DFT-PBEsol run on AgAuSn2 (space group P4/mmm) finished: B0 = 82 GPa
DFT-HSE06 run on Be4HgS5 (space group I-4m2) finished: calculated electronic band gap = 3.1 eV
LAK run on AsCaMgSbSr (space group Cmc21) finished: atomic volume = 30 A^3/atom
DFT-PBEsol run on Pb3Se2Sn2Te3 (space group R3m) finished: min. optical phonon freq. at Γ (imag. as negative) = 34.16 cm-1
DFT-r2SCAN run on fluorite-type In2Pt, +0.75% [110] uniaxial strain (remark: without LO-TO splitting) finished: highest phonon wavenumber at q = 0 (without LO–TO splitting) = 137 cm-1
DFT-PBEsol run on BiLi3O9Ta2 (space group P-3m1) finished: directionally averaged hole effective mass (harmonic mean) = 1.669 m_0
DFT-PBEsol run on SrRhO3 (space group Imma) finished: average DOS within approximately ±0.2 eV of the Fermi level = 0.726 states/eV per atom, degree of spin polarisation around EF = -28.87 %, maximum atom-resolved spin moment = 0.449 Bohr magnetons
DFT-PBEsol run on Al3AsPSb (space group P3m1) finished: calculated minimum direct energy gap = 0.644 eV
DFT-PBEsol run on Na2AlH5 (space group P4/mmm) finished: stiffness matrix element C13 = 9.36 GPa, stiffness matrix element C33 = 89.14 GPa, stiffness matrix element C44 = 2.11 GPa, Poisson's ratio (Hill) = 0.344
DFT (LDA) run on SrLaAg2Sn2 (space group P-3m1) finished: average DOS within approximately ±0.2 eV of the Fermi level = 0.570 states/eV per atom
DFT-PBEsol run on Br3ClCsCu2Tl (space group P1), -1.2% isotropic strain within the (001) plane finished: total energy per atom referenced to zero strain = 0.539 meV per atom, average in-plane stress (tensile positive) = -0.215 GPa
DFT-PBEsol run on Hf2Ir6Sc3Zr (space group C2/m) finished: atomic volume = 17 A^3/atom
DFT-r2SCAN run on La4C4S3O (space group Cm) finished: directionally averaged hole effective mass (harmonic mean) = 2.510 m_0, highest Γ-point phonon frequency of the simulation cell = 1903 cm-1
r²SCAN+rVV10 run on Ti2Ni2GeSi (space group R3m) finished: atomic volume = 14 A^3/atom
DFT-PBEsol run on BiI6Li2Na (space group R3) (remark: doubtful) finished: effective mass of electrons = 0.78 m_0
WC run on Cu4NiSn (space group F-43m), lattice fixed to that of AuCu4Sn finished: average DOS within approximately ±0.2 eV of the Fermi level = 0.603 states/eV per atom
DFT-r2SCAN run on macedonite (O3PbTi), -2% [100] uniaxial strain finished: theoretical density = 7.548 g/cm³, mean nearest-neighbor separation = 1.977 Å, minimum distance from O to its nearest neighbors = 1.740 Å, longest O bond length in the first coordination shell = 1.984 Å, mean transverse strain ε_trans = 1.363 % [lab value: unstrained O3PbTi (macedonite, tetragonal perovskite, P4mm): density = 7.82 g/cm³]
PET-MAD-S 1.6 (machine-learned potential) run on CsRb2InBr4 (space group P2/m) finished: Hill-averaged shear modulus GH = 6.65 GPa, Hill-averaged Young's modulus = 17.20 GPa, Poisson's ratio (Hill) = 0.293, speed of sound (longitudinal, polycrystalline) = 2.496 km s⁻¹, transverse sound velocity vt of the polycrystalline aggregate = 1.350 km s⁻¹, Debye characteristic temperature from elastic data = 129.0 K
r²SCAN+SOC run on AlTa2Zn (space group Amm2) finished: average DOS within approximately ±0.2 eV of the Fermi level = 0.436 states/eV per atom, average band velocity magnitude at EF = 3.999 10⁵ m/s
DFT-HSE06 run on VRuO4 (space group Cmmm), on the lattice of TaRuO4 finished: average DOS within approximately ±0.2 eV of the Fermi level = 0.057 states/eV per atom, degree of spin polarisation around EF = -99.99 %, maximum atom-resolved spin moment = 1.449 Bohr magnetons
DFT-PBEsol run on Ca6Ni3PdRh2 (space group Immm) finished: speed of sound (longitudinal, polycrystalline) = 4.147 km s⁻¹, transverse sound velocity vt of the polycrystalline aggregate = 1.901 km s⁻¹, Debye characteristic temperature from elastic data = 237.9 K
GW (G0W0@r²SCAN) run on FO3SeY (space group P21/m), +1.5% [100] uniaxial strain finished: calculated minimum direct energy gap = 6.766 eV
r²SCAN+rVV10 run on NaBaHgSb (space group F-43m) finished: E_form = -0.8 eV atom⁻¹
DFT-PBEsol run on SSeTe2Zn4 (space group R3m) finished: E_form = -0.5 eV atom⁻¹
DFT-r2SCAN run on AgLiO4Rb2Th (space group Cm) (remark: doubtful: the cell and its end members may not have kept one structure) finished: enthalpy of mixing ΔH_mix from the C2/m end members Rb2Li2ThO4 and Rb2Ag2ThO4 = 22.74 meV per atom
DFT-PBEsol run on C4MoNbTi6 (space group R3m) finished: atomic volume = 13 A^3/atom
r²SCAN+SOC run on OsSi4As4 (space group P1) (remark: doubtful: it includes the strain energy of another functional's geometry) finished: E_form = -0.2 eV atom⁻¹
DFT-r2SCAN run on In2SiTe4Zn (space group I-42m) finished: highest Γ-point phonon frequency of the simulation cell = 344.1 cm-1
WC run on YHf2B6 (space group P6/mmm) finished: atomic volume = 10 A^3/atom
DFT-HSE06 run on Lu2Te3 (space group P21/m) finished: mean bond length at the Te site for 3-fold coordination = 3.008 Å
rVV10 run on BrCl2In (space group C2/m) finished: calculated electronic band gap = 2.5 eV
TASK run on MnNiF6 (space group R-3) finished: maximum atom-resolved spin moment = 3.077 Bohr magnetons